First-principles data

Y21Se12Cl2 (P-3, #147), far pair / HISS / DOS within ~0.4 eV of E_F 0.553 states/eV per atom
Y2SbTe (P4/mmm, #123) / r2SCAN+SOC (remark: doubtful) / DOS within ~0.4 eV of E_F 0.358 states/eV per atom
MnNi2Al3 (P4/mmm, #123), point defect Hg_Al (13-fold site), 1 in 12 / DFT (LDA) / DOS within ~0.4 eV of E_F 0.517 states/eV per atom / spin polarization near the Fermi level -6.85 % / net spin magnetization integrated over the cell 11.02 Bohr magnetons / largest local magnetic moment (spin contribution) 2.966 Bohr magnetons
Ba5SrMg4 (P4/mmm), Sn substituting for Mg (site 1 of 2), 1 in 16 / HSEsol / DOS within ~0.4 eV of E_F 0.842 states/eV per atom
Mn22AuC6 (R3m, #160) / DFT-PBEsol (remark: doubtful) / DOS within ~0.4 eV of E_F 1.034 states/eV per atom / spin polarization near the Fermi level 4.42 % / largest local magnetic moment (spin contribution) 2.085 Bohr magnetons
PtNb2Se6 (C2/m, #12), neutral point defect O_i, 27-atom cell / r2SCAN+D3(BJ) / DOS within ~0.4 eV of E_F 0.201 states/eV per atom
NbPd14Ag (P4/mmm, #123), point defect Pt_Pd (site 1 of 5), 1 in 28 / DFT (r2SCAN) / DOS within ~0.4 eV of E_F 1.009 states/eV per atom
Au5Ag6Sn (Immm, #71), neutral point defect Au_Ag (next to 4 Ag, 6 Au and 2 Sn), 36-atom cell / DFT (r2SCAN) / DOS within ~0.4 eV of E_F 0.274 states/eV per atom
Pt3PdCo2Si6 (Pmm2) / DFT-PBEsol / DOS within ~0.4 eV of E_F 0.304 states/eV per atom / polycrystalline shear modulus in the Voigt-Reuss-Hill approximation 79.47 GPa / isotropic Young's modulus in the Voigt–Reuss–Hill (VRH) scheme 210.7 GPa / highest zone-center phonon frequency of the computed cell 414.5 cm^-1 / Poisson's ratio (Voigt–Reuss–Hill average) 0.325 / longitudinal wave velocity of the polycrystalline aggregate 5.464 km/s
Hf2Mn3Ge (R-3m, #166) / TM / DOS within ~0.4 eV of E_F 1.010 states/eV per atom / spin polarization near the Fermi level 32.78 % / largest local magnetic moment (spin contribution) 0.814 Bohr magnetons
Hf4CoAg (P4/mmm, #123) / DFT-PBEsol / DOS within ~0.4 eV of E_F 0.744 states/eV per atom / largest local magnetic moment (spin contribution) 0.000 Bohr magnetons / spin polarization near the Fermi level -5.81 %
MnCoSn4 (C2/m), Fe substituting for Co, 1 in 4 / DFT-PBEsol (remark: doubtful) / DOS within ~0.4 eV of E_F 0.576 states/eV per atom / spin polarization near the Fermi level 2.35 % / net spin magnetization integrated over the cell 0.155 Bohr magnetons / largest local magnetic moment (spin contribution) 3.361 Bohr magnetons
Zr6PdSn2 (P31m, #157) / rev-vdW-DF2 / DOS within ~0.4 eV of E_F 1.006 states/eV per atom
LaIrCoSi2 (I-4m2, #119), neutral point defect V_Co, 25-atom cell / r2SCAN+rVV10 / DOS within ~0.4 eV of E_F 0.463 states/eV per atom
Sc2MnAgC (P4/mmm, #123) / DFT-PBEsol (remark: not the ground state) / DOS within ~0.4 eV of E_F 0.805 states/eV per atom / spin polarization near the Fermi level -38.77 % / largest local magnetic moment (spin contribution) 1.449 Bohr magnetons
Ge7C (Pmm2, #25), point defect P_Ge (site 2 of 5), 3.57% P / DFT (r2SCAN) / DOS within ~0.4 eV of E_F 0.101 states/eV per atom
Ni8ZnSi2 (Immm, #71) / r2SCAN+rVV10 / DOS within ~0.4 eV of E_F 0.770 states/eV per atom
Mo3VS4Te4 (Pm, #6), point defect Cl_Te (site 3 of 4), 1 in 8 / BEEF-vdW / DOS within ~0.4 eV of E_F 0.508 states/eV per atom
Sc6IrTe2 (P31m, #157) / GAM / DOS within ~0.4 eV of E_F 0.997 states/eV per atom
Mg2B (C2/m, #12), point defect P_B, 1 in 18 / DFT (r2SCAN) / DOS within ~0.4 eV of E_F 0.275 states/eV per atom
U2FeS5 (C2/c, #15) / DFT-PBEsol / DOS within ~0.4 eV of E_F 1.396 states/eV per atom / spin polarization near the Fermi level 63.93 % / largest local magnetic moment (spin contribution) 1.447 Bohr magnetons
β-LiSn (I41/amd, #141), neutral point defect V_Sn (site 1 of 2), 24-atom cell / DFT-PBEsol / DOS within ~0.4 eV of E_F 0.318 states/eV per atom
TaSi2 (P3212) / DFT (r2SCAN) / DOS within ~0.4 eV of E_F 0.282 states/eV per atom
RhPt3 (P4/mmm, #123), point defect Pd_Pt (site 1 of 2), under +2.4% of biaxial strain in the (001) plane, 1 in 24 / rev-vdW-DF2 / DOS within ~0.4 eV of E_F 1.581 states/eV per atom
rhombohedral perovskite LaNiO3 / hybrid DFT (HSE06) / DOS within ~0.4 eV of E_F 0.088 states/eV per atom / spin polarization near the Fermi level 100 % / largest local magnetic moment (spin contribution) 1.212 Bohr magnetons
Zr5Ru6Al (C2/m, #12), point defect Ta_Zr (site 3 of 3), 1 in 10 / DFT (r2SCAN) / DOS within ~0.4 eV of E_F 0.228 states/eV per atom
TaW2Mo (P4/mmm), Hf substituting for Ta, 1 in 8 / r2SCAN+SOC / DOS within ~0.4 eV of E_F 0.412 states/eV per atom
Sc4STe5 (P-1, #2), point defect As_Te (site 1 of 3), 1 in 15 / DFT-PBEsol / DOS within ~0.4 eV of E_F 0.339 states/eV per atom
TiRuRhAl (F-43m) / optB88-vdW / DOS within ~0.4 eV of E_F 0.152 states/eV per atom
Au2Ag7InSn2 (Amm2), neutral Ag vacancy (next to 8 Ag and 4 Au), 36-atom cell / hybrid DFT (HSE06) (remark: doubtful) / DOS within ~0.4 eV of E_F 0.265 states/eV per atom
BaAg2 (Cmmm, #65), point defect Li_Ag, 1 in 16 / hybrid DFT (HSE06) (remark: doubtful) / DOS within ~0.4 eV of E_F 0.360 states/eV per atom
Mg4IrZn (I4/m, #87) / DFT (r2SCAN) / DOS within ~0.4 eV of E_F 0.404 states/eV per atom